1. orthorhombic ScSeTe in Cmcm, no. 63, P<sub>Te</sub>, 12.5% P substitution: r2SCAN+SOC density of states within about 0.4 eV of the Fermi level 0.194 states/eV per atom
2. tetragonal AsBaY in I4/mmm, no. 139: DFT-r2SCAN density of states within about 0.4 eV of the Fermi level 0.991 states/eV per atom
3. triclinic Nb<sub>2</sub>Ru<sub>5</sub>Ti<sub>3</sub> in P-1, no. 2, Zr<sub>Nb</sub>, 1/6 substitution: vdW-DF3-opt2 density of states within about 0.4 eV of the Fermi level 0.686 states/eV per atom
4. BaCa3Al8 in Cm, Zn substituting for Al (site 2 of 4), 1 in 24: r2SCAN+SOC density of states within about 0.4 eV of the Fermi level 0.480 states/eV per atom
5. monoclinic As<sub>2</sub>Cu<sub>6</sub>PS<sub>7</sub> in Pm, no. 6, far configuration: r2SCAN+SOC density of states within about 0.4 eV of the Fermi level 0.302 states/eV per atom
6. orthorhombic Ag<sub>4</sub>AlZn<sub>2</sub> in Cmmm, no. 65, neutral Zn<sub>Al</sub>, simulation box of 28 atoms: DFT-HSE06 (remark: doubtful) density of states within about 0.4 eV of the Fermi level 0.234 states/eV per atom
7. rhombohedral NbTa<sub>5</sub> in R-3m, no. 166: r2SCAN+SOC density of states within about 0.4 eV of the Fermi level 0.960 states/eV per atom, energy of mixing from Nb and Ta in the Fd-3m structure -13.11 meV/atom
8. tetragonal CaPt<sub>4</sub>Si<sub>2</sub> in P4<sub>2</sub>/mnm, no. 136, Na<sub>Ca</sub>, 1/4 substitution: DFT-HSE06 density of states within about 0.4 eV of the Fermi level 0.300 states/eV per atom
9. orthorhombic Ga<sub>3</sub>Mg<sub>2</sub>Ni in Cmcm, no. 63: DFT-PBEsol density of states within about 0.4 eV of the Fermi level 0.342 states/eV per atom
10. tetragonal Hf<sub>2</sub>Sb in I4/mmm, no. 139: DFT-r2SCAN density of states within about 0.4 eV of the Fermi level 0.669 states/eV per atom
11. tetragonal SiTa<sub>2</sub> in I4/mcm, no. 140, Pt<sub>Ta</sub>, 1/16 substitution: DFT-r2SCAN density of states within about 0.4 eV of the Fermi level 0.523 states/eV per atom
12. trigonal Co<sub>5</sub>Ru in P-3m1, no. 164, Ir<sub>Co</sub> (site 4 of 5), 10% Ir substitution: r2SCAN+rVV10 density of states within about 0.4 eV of the Fermi level 0.897 states/eV per atom, spin polarisation near the Fermi level -43.01 %, net spin moment of the cell 16.52 μB, largest spin moment on one atom 1.984 μB
13. L12 Cu<sub>3</sub>Pt, Mn<sub>Pt</sub>, 1/8 substitution: DFT-HSE06 density of states within about 0.4 eV of the Fermi level 0.211 states/eV per atom, spin polarisation near the Fermi level -9.26 %, net spin moment of the cell 4.961 μB, largest spin moment on one atom 4.405 μB
14. trigonal Hf<sub>3</sub>S<sub>10</sub>TaZr in P3m1, no. 156: r2SCAN+D3(BJ) density of states within about 0.4 eV of the Fermi level 0.198 states/eV per atom
15. orthorhombic Ag<sub>5</sub>NiPt<sub>2</sub> in Cmmm, no. 65: DFT (LDA) density of states within about 0.4 eV of the Fermi level 0.888 states/eV per atom, largest spin moment on one atom 0.000 μB
16. trigonal CrGa<sub>2</sub>Nb<sub>6</sub> in P31m, no. 157, Cd<sub>Ga</sub>, 1/6 substitution: DFT-HSE06 density of states within about 0.4 eV of the Fermi level 0.662 states/eV per atom